DFT results

Q: What does r2SCAN + T-matrix and Boltzmann transport give for a Be dopant on a Ga site in ZB GaAs (q = -1, defect density 1×10²⁰ cm⁻³, without phonon-carrier scattering) (remark: this method missed its lab check on dopants that give free carriers)?
A: The average phonon-defect scattering rate at 0.5 THz due to the mass difference only is 0.0081 ns⁻¹, the average phonon-defect scattering rate at 1 THz due to the mass difference only is 0.14 ns⁻¹, the average phonon-defect scattering rate at 1.5 THz due to the mass difference only is 0.86 ns⁻¹, the average phonon-defect scattering rate at 2 THz due to the mass difference only is 4.7 ns⁻¹, the average phonon-defect scattering rate at 3 THz due to the mass difference only is 38 ns⁻¹ and the average phonon-defect scattering rate at 4 THz due to the mass difference only is 12 ns⁻¹.

Q: What does r2SCAN + T-matrix and Boltzmann transport give for a Si dopant on a Ga site in α-GaN (q = +1, defect density 1×10²⁰ cm⁻³, without phonon-carrier scattering) (remark: this method missed its lab check on dopants that give free carriers)?
A: The average phonon-defect scattering rate at 1 THz due to the mass difference only is 0.016 ns⁻¹, the average phonon-defect scattering rate at 1.5 THz due to the mass difference only is 0.078 ns⁻¹, the average phonon-defect scattering rate at 2 THz due to the mass difference only is 0.24 ns⁻¹, the average phonon-defect scattering rate at 3 THz due to the mass difference only is 1.2 ns⁻¹, the average phonon-defect scattering rate at 4 THz due to the mass difference only is 4.4 ns⁻¹ and the average phonon-defect scattering rate at 6 THz due to the mass difference only is 35 ns⁻¹.

Q: What does HSE06 (partly with r2SCAN force constants) + T-matrix and Boltzmann transport give for a Mo dopant on a Zn site in B4 ZnO (q = +4, defect density 1×10²⁰ cm⁻³, without phonon-carrier scattering) (remark: the same calculation in r2SCAN missed its lab check on dopants that give free carriers; the change in the bonds probably reaches beyond the atoms calculated; rough, as an atom is too loosely held to be harmonic)?
A: The average phonon-defect scattering rate at 1.5 THz due to the mass difference only is 0.23 ns⁻¹, the average phonon-defect scattering rate at 2 THz due to the mass difference only is 0.97 ns⁻¹, the average phonon-defect scattering rate at 3 THz due to the mass difference only is 13 ns⁻¹ and the average phonon-defect scattering rate at 4 THz due to the mass difference only is 11 ns⁻¹.

Q: What does PBEsol (partly with r2SCAN force constants) + T-matrix and Boltzmann transport give for a Si dopant on an Al site in zinc-blende AlAs (q = +1, defect density 1×10²⁰ cm⁻³, without phonon-carrier scattering) (remark: the same calculation in r2SCAN missed its lab check on dopants that give free carriers)?
A: The average phonon-defect scattering rate at 0.5 THz due to the mass difference only is 4.3e-06 ns⁻¹, the average phonon-defect scattering rate at 1 THz due to the mass difference only is 8e-05 ns⁻¹, the average phonon-defect scattering rate at 1.5 THz due to the mass difference only is 0.00054 ns⁻¹, the average phonon-defect scattering rate at 2 THz due to the mass difference only is 0.0033 ns⁻¹, the average phonon-defect scattering rate at 3 THz due to the mass difference only is 0.021 ns⁻¹ and the average phonon-defect scattering rate at 4 THz due to the mass difference only is 0.019 ns⁻¹.